{"formula": "NbS (niobium sulfide)", "sg": "#156", "case": "In dopant on a Nb site, sublattice concentration 1/18", "xc": "DFT-r2SCAN", "density of states within about 0.4 eV of the Fermi energy [states/eV per atom]": 0.618}
{"formula": "SrPt2CuGa intermetallic", "sg": "#119", "xc": "rev-vdW-DF2", "density of states within about 0.4 eV of the Fermi energy [states/eV per atom]": 0.435}
{"formula": "TaW2SnS8 (tantalum tungsten tin sulfide)", "case": "P dopant on a S site (next to 3 W) in a sheet, sublattice concentration 1/32", "xc": "DFT-HSE06", "density of states within about 0.4 eV of the Fermi energy [states/eV per atom]": 0.190}
{"formula": "Au5AgGa intermetallic", "sg": "#123", "xc": "r2SCAN+SOC", "density of states within about 0.4 eV of the Fermi energy [states/eV per atom]": 0.282}
{"formula": "ZrTaSn2Se8 (zirconium tantalum tin selenide)", "sg": "#10", "case": "neutral Sn vacancy defect, supercell of 36 atoms", "xc": "HSE06+D3(BJ)", "remark": "doubtful: the cell, or its vacuum, may be too small for this result", "density of states within about 0.4 eV of the Fermi energy [states/eV per atom]": 0.124}
{"formula": "MgRhNiIn intermetallic", "sg": "#216", "case": "neutral H interstitial defect, supercell of 32 atoms", "xc": "DFT-r2SCAN", "remark": "doubtful", "density of states within about 0.4 eV of the Fermi energy [states/eV per atom]": 0.420}
{"formula": "Ti2Co4Al3 intermetallic", "sg": "#164", "case": "neutral Co vacancy defect (14-fold site), supercell of 36 atoms", "xc": "DFT-r2SCAN", "density of states within about 0.4 eV of the Fermi energy [states/eV per atom]": 0.444, "spin polarization ratio near the Fermi energy [%]": 25.84, "total spin moment m_s of the cell [μB]": 14.2, "highest spin moment of any atom [μB]": 1.357}
{"formula": "NiCu2Al2 intermetallic", "sg": "#160", "case": "neutral Cu-on-Al antisite (next to 6 Al and 6 Cu), supercell of 35 atoms", "xc": "EV93", "density of states within about 0.4 eV of the Fermi energy [states/eV per atom]": 0.483}